First-principles data

- reaction WF6* + H* → WF5* + HF* on the W(110) surface: RPBE//rev-vdW-DF2 (remark: an adsorbed state has a lower form, perhaps behind a barrier; only an estimate, as no saddle converged; further bonds break past the saddle) activation barrier from the separately adsorbed reactants 0.65 eV
- the reaction Ru(CH3)Cp(CO)2* + H* → RuCp(CO)2* + CH4* on Ru(0001) precovered with 10.1 H per nm², 1.59 nm² cell: RPBE//rev-vdW-DF2 (remark: the search may have missed a lower arrangement of the layer) activation barrier from the separately adsorbed reactants 1.01 eV
- reaction Cu(dmap)* + H* → Cu* + Hdmap* on Al/Cu-terminated θ-CuAl2(101), Hdmap: 1-dimethylamino-2-propanol, dmap: 1-dimethylamino-2-propoxide: rev-vdW-DF2 (remark: this method missed its lab check; the surface itself rearranges; only an estimate, as no saddle converged) activation barrier from the separately adsorbed reactants 1.47 eV
- reaction Zr(CH3O)(MeCp)2(CH3)* + H* → Zr(MeCp)2(CH3)* + CH3OH* on Al-terminated D023-ZrAl3(110): rev-vdW-DF2 (remark: this method missed its lab check; the saddle is only one stage's, and another may be higher; the barrier may be too low, as DFT didn't follow the whole path; DFT didn't follow the whole path) activation barrier from the separately adsorbed reactants 2.30 eV
- reaction Rh(EtCp)(chd)* + O* → Rh(cyclo[CH2CHCHCHCHCH])(EtCp)* + OH* on Rh(111) precovered with 7.6 O per nm², 1.57 nm² cell, chd: 1,3-cyclohexadiene: r2SCAN+rVV10//rev-vdW-DF2 (remark: the same calculation in rev-vdW-DF2 missed its lab check on clean surfaces' barriers; the energy of spin polarization is rev-vdW-DF2's; the layer rearranges into a lower form than its reference; includes a transfer of charge that depends on the cell, and is probably overstated; the layer has a lower arrangement that the search missed; the search may have missed a lower arrangement of the layer; the slab's lower magnetic state isn't used) activation barrier from the separately adsorbed reactants 0.66 eV
- reaction MoO2(CH3)I* + H* → MoO2I* + CH4* on the Mo(111) surface: r2SCAN+rVV10//rev-vdW-DF2 (remark: the same calculation in rev-vdW-DF2 missed its lab check) activation barrier from the separately adsorbed reactants 1.05 eV
- reaction CH2C(O)CCHC* + O* → CHC(O)CCHC* + OH* on the Ir(100) surface: RPBE//rev-vdW-DF2 (remark: a lower path, on which other bonds change too, may exist) activation barrier from the separately adsorbed reactants 0.96 eV
- the reaction Ni(Me-amd)2* + H* → Ni(Me-amd)* + HMe-amd* on Ni/Si-terminated NiSi(111) precovered with 2.6 H per nm², 1.54 nm² cell, HMe-amd: N,N'-dimethylacetamidine, Me-amd: N,N'-dimethylacetamidinate: rev-vdW-DF2 (remark: this method missed its lab check on clean surfaces' barriers; the layer rearranges into a higher form than its reference, and a lower one may exist) activation barrier from the separately adsorbed reactants 1.14 eV
- the reaction Pt(CH3)2(cod)* + H* → Pt(CH3)(cod)* + CH4* on Pt(111), cod: 1,5-cyclooctadiene: optB88-vdW//rev-vdW-DF2 (remark: the same calculation in rev-vdW-DF2 missed its lab check) activation barrier from the separately adsorbed reactants 0.82 eV
- reaction MoH* + H* → Mo* + H2* on Mo/Si-terminated tetragonal MoSi2(110): r2SCAN+rVV10//rev-vdW-DF2 (remark: the same calculation in rev-vdW-DF2 missed its lab check) activation barrier from the separately adsorbed reactants 0.38 eV
- surface step HfBr* + H* → Hf* + HBr* on the Hf/N-terminated HfN(100) surface: rev-vdW-DF2 (remark: this method missed its lab check; freeing the products takes more than this barrier; probably too high; only an estimate, as no saddle converged; a reactant or product has no intact minimum) activation barrier from the separately adsorbed reactants 3.19 eV
- reaction Ni(iPr-dad)* + O* → Ni* + CH3CH(CH3)NCH(O)CHNCH(CH3)CH3* on Ni(111), iPr-dad: 1,4-diisopropyl-1,4-diazabutadiene: RPBE//rev-vdW-DF2 (remark: the saddle is only one stage's, and another may be higher; DFT didn't follow the whole path) activation barrier from the separately adsorbed reactants 1.93 eV
- the reaction MoF6* + Si* → MoF5* + SiF* on Si-terminated Mo3Si(110) precovered with 8.9 Si per nm², 1.35 nm² cell: RPBE//rev-vdW-DF2 (remark: the barrier may be far too high, as the path may not begin at the reactant's lowest pose; the barrier may be too low, as DFT didn't follow the whole path; DFT didn't follow the whole path) activation barrier from the separately adsorbed reactants 1.35 eV
- reaction RuCl4* + H* -> RuCl3* + HCl* on aluminum-terminated RuAl(100) precovered with 16.7 H/nm², in-plane cell area 1.07 nm²: r2SCAN+rVV10//rev-vdW-DF2 (remark: the same calculation in rev-vdW-DF2 missed its lab check on clean surfaces' barriers; the layer rearranges into a higher form than its reference, and a lower one may exist; it may split as it lands; the barrier may be too high, as the path starts above the reactants' lowest state; only an estimate, as no saddle converged; further bonds break past the saddle) activation barrier from the separately adsorbed reactants 4.63 eV
- the reaction Co(CO)4* + O* → Co(CO)3* + CO2* on Co(0001): optB88-vdW//rev-vdW-DF2 (remark: the same calculation in rev-vdW-DF2 missed its lab check; a ligand is bound by another atom than usual; a lower path, on which other bonds change too, may exist; only an estimate, as no saddle converged) activation barrier from the separately adsorbed reactants 2.12 eV
- reaction TiCpCl3* + SiCl3* → TiCpCl2* + SiCl4* on Si/Ti-terminated Ti5Si3(0001): r2SCAN+rVV10//rev-vdW-DF2 (remark: the same calculation in rev-vdW-DF2 missed its lab check; run without spin, with rev-vdW-DF2's change with spin added; the program warned about an electronic state; close to its periodic image, so may depend on the cell's size; only an estimate, as no saddle converged) activation barrier from the separately adsorbed reactants 2.10 eV